DFT results

DFT-PBEsol run on Zr-Pt-Pd compound Zr6PtPd (Pm-3) finished: formation energy per atom = -0.46 eV per atom
DFT (LDA) run on LuSi2NbO8 (I-4m2) finished: formation energy per atom = -3.25 eV per atom
PET-OMat-S+D3(BJ) (machine-learned potential) run on WMo2S4Te2 (Cm) finished: formation energy per atom = -0.74 eV per atom
DFT-r2SCAN run on Ag2SnSeSTe (Cc) finished: formation energy per atom = -0.25 eV per atom
DFT-HSE06 run on Ba2P (barium phosphide) (I4/mmm) finished: formation energy per atom = -0.85 eV per atom
PBEsol+D3(BJ) run on CsAuS (Cmcm) finished: formation energy per atom = -0.79 eV per atom
DFT-HSE06 run on Ag4CuAu3As4 (I-42m) finished: formation energy per atom = 0.12 eV per atom
optPBE-vdW run on YInCu2Te4 (yttrium indium copper telluride) (P2/m) finished: formation energy per atom = -0.49 eV per atom
SCAN+rVV10 run on aluminum niobate (AlNbO4) (I-4m2), started as Imm2 finished: formation energy per atom = -3.13 eV per atom
DFT-PBEsol run on manganese disilicide (MnSi2) (P6_222) finished: formation energy per atom = -0.39 eV per atom
DFT-r2SCAN run on Pd-Cu-Sn compound PdCu4Sn (F-43m) finished: formation energy per atom = -0.06 eV per atom
SevenNet-l3i5 (machine-learned potential) run on Ti-Nb-Au compound TiNbAu (P4/nmm) finished: formation energy per atom = -0.29 eV per atom
DFT-PBEsol run on Pb4HgTeSe4 (I4/m) finished: formation energy per atom = -0.40 eV per atom
DFT (LDA) run on RbNaO (R-3m) (remark: doubtful: it includes the strain energy of another functional's geometry) finished: formation energy per atom = -1.26 eV per atom
HSE06+D3(BJ) run on ordered Si0.5Ge0.5S2 (P2_1) finished: formation energy per atom = -0.68 eV per atom
DFT-r2SCAN run on Ta-Pt-Cu compound TaPt2Cu (Pmmm) finished: formation energy per atom = -0.56 eV per atom
DFT-PBEsol run on PrNiSi (P4/nmm) finished: formation energy per atom = -0.72 eV per atom
DFT (LDA) run on BaLaPd2P2 (barium lanthanum palladium phosphide) (P-3m1) finished: formation energy per atom = -1.19 eV per atom
vdW-DF-cx run on Hf2Mo (I4/mmm) (remark: doubtful: it includes the strain energy of another functional's geometry) finished: formation energy per atom = 0.00 eV per atom
DFT (LDA) run on Ga2BP3 (I-4m2) (remark: doubtful: it includes the strain energy of another functional's geometry) finished: formation energy per atom = -0.20 eV per atom
DFT-r2SCAN run on Li2LaScTe4 (lithium lanthanum scandium telluride) (P2/m) finished: formation energy per atom = -1.47 eV per atom
AM05 run on HfSH2 (Pmn2_1) (remark: doubtful: it includes the strain energy of another functional's geometry) finished: formation energy per atom = -0.88 eV per atom
DFT-PBEsol run on ordered Mg0.5Zn0.5Pd (P4/mmm) finished: formation energy per atom = -0.64 eV per atom
AM05 run on cesium silver bismuth bromide (Cs2AgBiBr6) (Fm-3m) (remark: doubtful: it includes the strain energy of another functional's geometry) finished: formation energy per atom = -1.17 eV per atom
SevenNet-0 (machine-learned potential) run on MAX-phase V2CGe finished: formation energy per atom = -0.55 eV per atom
PET-MAD-S 1.6 (machine-learned potential) run on BeZnPb2Sb2As2 (P1) finished: formation energy per atom = -0.05 eV per atom
DFT-HSE06 run on ordered In0.5Al0.5P0.25Sb0.75 (P3m1) finished: formation energy per atom = -0.27 eV per atom
TM run on W3Al (Pm-3n) finished: formation energy per atom = -0.06 eV per atom
DFT-PBEsol run on BaAg2SiTe4 (I222) finished: formation energy per atom = -0.49 eV per atom
r2SCAN+D3(BJ) run on BiSb3Te4S2 (Pm) finished: formation energy per atom = -0.25 eV per atom
DFT-PBEsol run on Cr5NiPt2N2 (I4/mmm) (remark: doubtful) finished: formation energy per atom = -0.35 eV per atom
DFT-r2SCAN run on K4TlF5 (potassium thallium fluoride) (I4) finished: formation energy per atom = -2.71 eV per atom